Calculated properties

When a neutral N vacancy (next to 4 In and 2 Sc) in ScInN2 (C2/c) (32-atom cell) is calculated with HSE06, the calculated width of the largest electronic gap close to EF is 0.771 eV and the calculated energy separation between the highest filled and lowest empty states is 0.000 eV.
We ran rVV10 on Hf2Zr2SnS10 (P-1) and found that its calculated width of the largest electronic gap close to EF is 0.491 eV and its calculated energy separation between the highest filled and lowest empty states is 0.491 eV.
When an As substitutional on Te (next to 1 Cd and 3 Zn) in CdZn₂Te₃ (#36) (1 in every 18 substituted) is calculated with HSE06 (remark: doubtful: a missing or small moment may come from starting with too little spin, or none), the calculated width of the largest electronic gap close to EF is 1.886 eV.
When a Sn substitutional on Ga in 2H delafossite copper(I) gallium oxide (1 in every 8 substituted) is calculated with PBEsol, the calculated width of the largest electronic gap close to EF is 0.378 eV and the calculated energy separation between the highest filled and lowest empty states is 0.000 eV. In experiments on undoped CuGaO2 (delafossite), the optical gap is 3.6 eV (direct absorption edge).